Computed values

Q: What does DFT-r2SCAN give for the neutral gold vacancy (V_Au) in cubic HfAuAl in F-43m, cubic (48-atom supercell, referenced to the pure elements) (remark: doubtful)?
A: The formation enthalpy is 3.79 eV.

Q: What does vdW-DF-cx give for the (001) surface of Ru4Ni in Immm (6.5 Å film)?
A: The electron work function is 4.08 eV.

Q: What does r2SCAN+D3(BJ) give for a nanosheet of rhombohedral Y2CBr2 in R-3m, rhombohedral (1L nanosheet)?
A: The cleavage energy Ecl is 0.26 J/m^2.

Q: What does DFT-PBEsol give for the neutral gallium vacancy (V_Ga) in tetragonal Zr4IrGa in I422, tetragonal (24-atom simulation cell)?
A: The DOS within ~0.4 eV of EF is 1.115 states/eV per atom.

Task: estimate the DFT (LDA) result for monoclinic Mg2GaAl2 (001) in P2/m, monoclinic (thickness t = 6.9 Å).
Answer: DOS within ~0.2 eV of EF 0.417 states/eV per atom

Q: What does r2SCAN+D3(BJ) give for a nanosheet of triclinic Re2SSe3 in P-1, triclinic (3-layer)?
A: The cleavage energy Ecl is 0.44 J/m^2.

Q: What does DFT (LDA) give for a neutral Co-on-Ta antisite in Ba3CoTa2O9 in P-3m1 (30-atom cell)?
A: The DOS within ~0.4 eV of EF is 0.354 states/eV per atom, the DOS spin polarization near EF is -82.79 %, the net μ_spin per cell is 7.988 μB and the highest spin moment of any atom is 2.699 μB.

Q: What does DFT-r2SCAN give for a (110) film of CaLaCuGa (about 10 Å thick, with Mg for the outermost Ca)?
A: The electron work function is 3.29 eV.